Simulation summary

Q: What does LAK on r2SCAN geometries give for a Zn atom (bonded to 6 O at 2.03 to 2.38 Å) in InGaZnO₄ with an amorphous structure (defect-free, quenched sample 7) (remark: such values missed their lab check; a learned potential made the glass)?
A: The ⁶⁷Zn quadrupolar coupling constant C_Q is 21.9 MHz.

Task: estimate the LAK on r2SCAN geometries result for a Zn atom (bonded to 4 O at 1.87 to 2.11 Å) in amorphous In-Ga-Zn oxide (In:Ga:Zn = 4:1:1) (defect-free, quenched sample 1) (remark: such values missed their lab check; a learned potential made the glass).
Answer: ⁶⁷Zn quadrupolar coupling constant C_Q -31.3 MHz

Q: What does HSE06 on r2SCAN geometries give for a Zn atom (bonded to 4 O at 1.92 to 2.07 Å) in amorphous indium zinc oxide with an atomic In:Zn ratio of 1:3 (defect-free, quenched sample 2) (remark: such values missed their lab check; a learned potential made the glass)?
A: The ⁶⁷Zn quadrupolar coupling constant C_Q is -19.2 MHz.

Task: estimate the HSE06 on r2SCAN geometries result for a Zn atom (bonded to 4 O; 3.95 Å from the defect) at interstitial H (charge -1; as a hydroxyl; nearest metals Ga at 2.4 Å, Zn at 2.5 Å, Zn at 2.5 Å, Zn at 2.6 Å and Zn at 3.0 Å) in amorphous gallium zinc oxide with an atomic Ga:Zn ratio of 1:5 (remark: such values missed their lab check; a learned potential made the glass; it may ionize in a larger cell; metals trap two of the electrons, and in HSE06 such forms are almost never as stable as charge +1; includes a lasting rearrangement of the glass).
Answer: ⁶⁷Zn quadrupolar coupling constant C_Q -9.8 MHz

Q: What does r²SCAN give for a Zn atom (neighbours O at 1.91, 1.91 and 2.02 Å; H at 1.71 Å; nearest metal Zn at 2.83 Å; 1.71 Å from the defect) at interstitial H (charge -1; as H on metal; nearest metals Zn at 1.7 Å, Zn at 1.7 Å, Zn at 2.8 Å, Ga at 2.8 Å and Zn at 3.1 Å) in amorphous Ga-Zn oxide (Ga:Zn = 1:2) (remark: such values missed their lab check; a learned potential made the glass; usually not the lowest form at this charge)?
A: The ⁶⁷Zn quadrupolar coupling constant C_Q is -21.6 MHz and the electric field gradient asymmetry parameter is 0.43.

Q: What does HSE06 on r2SCAN geometries give for a Zn atom (bonded to 5 O at 1.93 to 2.41 Å) in amorphous InGaZnO_x (In/Ga/Zn molar ratio 5/1/6) (defect-free, quenched sample 4) (remark: such values missed their lab check; a learned potential made the glass)?
A: The ⁶⁷Zn quadrupolar coupling constant C_Q is -19.0 MHz.

Task: estimate the r²SCAN result for a Zn atom (bonded to 5 O; 2.15 Å from the defect) at an O vacancy (charge 0; the missing O was bonded to 2 In and 3 Zn; nearest metals Zn at 2.0 Å, In at 2.0 Å, Zn at 2.1 Å, In at 2.2 Å and Zn at 2.5 Å) in amorphous indium zinc oxide with an atomic In:Zn ratio of 1:2 (remark: such values missed their lab check; a learned potential made the glass; it may ionize in a larger cell).
Answer: ⁶⁷Zn quadrupolar coupling constant C_Q -15.5 MHz and electric field gradient asymmetry parameter 0.23

Task: estimate the r²SCAN result for a Zn atom (bonded to 4 O; 3.62 Å from the defect) at an O vacancy (charge 0; the missing O was bonded to 1 In and 2 Zn; nearest metals Zn at 1.6 Å, Zn at 1.7 Å, In at 1.9 Å, Zn at 3.0 Å and Zn at 3.0 Å) in amorphous InGaZnO_x (In/Ga/Zn molar ratio 1/3/6) (remark: such values missed their lab check; a learned potential made the glass).
Answer: ⁶⁷Zn quadrupolar coupling constant C_Q 24.7 MHz and electric field gradient asymmetry parameter 0.57

Task: estimate the LAK on r2SCAN geometries result for a Zn atom (bonded to 4 O at 1.95 to 2.07 Å) in amorphous InGaZnO_x (In/Ga/Zn molar ratio 1/3/2) (defect-free, quenched sample 2) (remark: such values missed their lab check; a learned potential made the glass).
Answer: ⁶⁷Zn quadrupolar coupling constant C_Q 17.3 MHz

Q: What does r²SCAN give for a Zn atom (bonded to 4 O; to 5 O without the defect; 3.85 Å from the defect) at an O vacancy holding two H (charge 0; as two H on metals; the missing O was bonded to 2 In, 1 Ga and 1 Zn; nearest metals In at 2.1 Å, In at 2.1 Å, Ga at 2.3 Å, Zn at 2.8 Å and Ga at 3.3 Å) in amorphous InGaZnO_x (In/Ga/Zn molar ratio 3/1/2) (remark: such values missed their lab check; a learned potential made the glass; includes a lasting rearrangement of the glass)?
A: The ⁶⁷Zn quadrupolar coupling constant C_Q is -22.7 MHz and the electric field gradient asymmetry parameter is 0.43.

Task: estimate the LAK on r2SCAN geometries result for a Zn atom (bonded to 4 O; 3.26 Å from the defect) at an O vacancy (charge +2; the missing O was bonded to 1 In and 3 Zn; nearest metals Zn at 1.9 Å, In at 2.1 Å, Zn at 2.2 Å, Zn at 3.1 Å and Zn at 3.2 Å) in amorphous indium zinc oxide with an atomic In:Zn ratio of 1:1 (remark: such values missed their lab check; a learned potential made the glass).
Answer: ⁶⁷Zn quadrupolar coupling constant C_Q -22.3 MHz

Q: What does r²SCAN give for a Zn atom (bonded to 4 O; 3.33 Å from the defect) at an O vacancy (charge 0; the missing O was bonded to 1 In and 3 Zn; nearest metals Zn at 1.7 Å, Zn at 1.8 Å, Zn at 2.1 Å, In at 2.2 Å and Zn at 2.9 Å) in amorphous indium zinc oxide with an atomic In:Zn ratio of 1:5 (remark: such values missed their lab check; a learned potential made the glass; it may ionize in a larger cell)?
A: The ⁶⁷Zn quadrupolar coupling constant C_Q is 29.8 MHz and the electric field gradient asymmetry parameter is 0.56.

Q: What does r²SCAN give for a Zn atom (bonded to 4 O; 2.38 Å from the defect) at interstitial H (charge +1; as a hydroxyl; nearest metals Zn at 2.4 Å, Zn at 2.5 Å, In at 2.8 Å, Ga at 3.0 Å and In at 3.1 Å) in amorphous InGaZnO_x (In/Ga/Zn molar ratio 2/1/2) (remark: such values missed their lab check; a learned potential made the glass)?
A: The ⁶⁷Zn quadrupolar coupling constant C_Q is -19.7 MHz and the electric field gradient asymmetry parameter is 0.63.

Q: What does LAK on r2SCAN geometries give for a Zn atom (bonded to 3 O; 3.46 Å from the defect) at an O vacancy holding two H (charge +2; as one H on metal and a hydroxyl; the missing O was bonded to 1 In, 1 Ga and 2 Zn; nearest metals In at 2.0 Å, Zn at 2.2 Å, Zn at 2.4 Å, Ga at 2.6 Å and Zn at 3.5 Å) in amorphous In-Ga-Zn oxide (In:Ga:Zn = 1:1:2) (remark: such values missed their lab check; a learned potential made the glass; includes a lasting rearrangement of the glass)?
A: The ⁶⁷Zn quadrupolar coupling constant C_Q is 51.1 MHz.

Task: estimate the LAK on r2SCAN geometries result for a Zn atom (bonded to 5 O; to 4 O without the defect; 3.36 Å from the defect) at an O vacancy holding one H (charge +1; as H on metal; the missing O was bonded to 1 In, 1 Ga and 2 Zn; nearest metals Zn at 1.8 Å, Zn at 2.1 Å, In at 2.5 Å, Ga at 2.9 Å and Zn at 3.4 Å) in amorphous InGaZnO_x (In/Ga/Zn molar ratio 4/2/3) (remark: such values missed their lab check; a learned potential made the glass).
Answer: ⁶⁷Zn quadrupolar coupling constant C_Q 44.4 MHz

Task: estimate the HSE06 on r2SCAN geometries result for a Zn atom (bonded to 4 O; 3.89 Å from the defect) at interstitial H (charge +1; as a hydroxyl; nearest metals Ga at 2.2 Å, Zn at 2.4 Å, Zn at 2.5 Å, Zn at 2.6 Å and Ga at 2.7 Å) in amorphous Ga-Zn oxide (Ga:Zn = 1:1) (remark: such values missed their lab check; a learned potential made the glass).
Answer: ⁶⁷Zn quadrupolar coupling constant C_Q 9.9 MHz

Q: What does HSE06 on r2SCAN geometries give for a Zn atom (bonded to 4 O; to 3 O without the defect; 2.99 Å from the defect) at an O vacancy holding one H (charge +1; as H on metal; the missing O was bonded to 2 In, 1 Ga and 1 Zn; nearest metals In at 2.1 Å, In at 2.3 Å, Ga at 2.3 Å, Zn at 3.0 Å and Zn at 3.4 Å) in amorphous In-Ga-Zn oxide (In:Ga:Zn = 2:1:3) (remark: such values missed their lab check; a learned potential made the glass)?
A: The ⁶⁷Zn quadrupolar coupling constant C_Q is -30.4 MHz.

Q: What does r²SCAN give for a Zn atom (bonded to 4 O; 3.07 Å from the defect) at interstitial H (charge -1; as a hydroxyl; nearest metals Zn at 2.5 Å, Ga at 2.8 Å, In at 2.8 Å, In at 3.0 Å and In at 3.0 Å) in amorphous InGaZnO_x (In/Ga/Zn molar ratio 2/1/1) (remark: such values missed their lab check; a learned potential made the glass; it may ionize in a larger cell; metals trap two of the electrons, and in HSE06 such forms are almost never as stable as charge +1)?
A: The ⁶⁷Zn quadrupolar coupling constant C_Q is 25.3 MHz and the electric field gradient asymmetry parameter is 0.40.

Q: What does LAK on r2SCAN geometries give for a Zn atom (bonded to 4 O at 1.98 to 2.04 Å) in amorphous In-Zn oxide (In:Zn = 2:1) (defect-free, quenched sample 2) (remark: such values missed their lab check; a learned potential made the glass)?
A: The ⁶⁷Zn quadrupolar coupling constant C_Q is 11.3 MHz.

Task: estimate the HSE06 on r2SCAN geometries result for a Zn atom (bonded to 4 O; 3.05 Å from the defect) at interstitial H (charge -1; as H on metal; nearest metals Ga at 1.6 Å, Ga at 2.4 Å, Zn at 2.5 Å, Zn at 3.0 Å and In at 3.5 Å) in amorphous InGaZnO_x (In/Ga/Zn molar ratio 2/2/1) (remark: such values missed their lab check; a learned potential made the glass; usually not the lowest form at this charge; includes a lasting rearrangement of the glass).
Answer: ⁶⁷Zn quadrupolar coupling constant C_Q 13.6 MHz

Task: estimate the r²SCAN result for a Zn atom (bonded to 4 O; 3.66 Å from the defect) at an O vacancy (charge 0; the missing O was bonded to 1 Ga and 2 Zn; nearest metals Zn at 1.5 Å, Ga at 1.6 Å, Zn at 1.8 Å, Zn at 3.4 Å and In at 3.6 Å) in amorphous InGaZnO_x (In/Ga/Zn molar ratio 1/1/4) (remark: such values missed their lab check; a learned potential made the glass).
Answer: ⁶⁷Zn quadrupolar coupling constant C_Q -12.2 MHz and electric field gradient asymmetry parameter 0.17

Q: What does HSE06 on r2SCAN geometries give for a Zn atom (bonded to 4 O at 1.93 to 2.09 Å) in amorphous gallium zinc oxide with an atomic Ga:Zn ratio of 2:1 (defect-free, quenched sample 2) (remark: such values missed their lab check; a learned potential made the glass)?
A: The ⁶⁷Zn quadrupolar coupling constant C_Q is 51.3 MHz.